DFT results

formula & symmetry & case & theory & remark & lowest direct r2SCAN+G0W0 bandgap [eV] & E_g,dir − E_g (G0W0 on r2SCAN) [eV] \\
\hline
RbLiN2O6 & P21 & - & G0W0@r2SCAN & - & 7.96 & 0.05 \\
Tm3ScS6 & C2/m & - & G0W0@r2SCAN & 4f levels left out & 3.27 & 0.50 \\
V3Sr5O12F & P63/m & - & G0W0@r2SCAN & - & 6.86 & 0.00 \\
WAlO4 & C2/m & - & G0W0@r2SCAN & - & 2.73 & 0.05 \\
Ga2SrGeSiO8 & P21/c & start: r²SCAN & G0W0@r2SCAN & - & 6.78 & 0.00 \\
Rb3AsSe4 & Pnma & start: r²SCAN & G0W0@r2SCAN & - & 3.21 & 0.00 \\
ScAlO2H2F4 & Imma & - & G0W0@r2SCAN & - & 10.12 & 0.00 \\
HgBrF2 & P21/c & start: r²SCAN & G0W0@r2SCAN & - & 3.13 & 0.44 \\
orthorhombic Ta3N5 & - & - & G0W0@r2SCAN & - & 2.46 & 0.26 \\
NaNO3 & P4332 & - & G0W0@r2SCAN & - & 9.60 & 0.00 \\
PKU-5 (Al4B6O15) & - & - & G0W0@r2SCAN & - & 9.58 & 0.23 \\
AcS2 & Pnma & - & G0W0@r2SCAN & - & 2.69 & 0.64 \\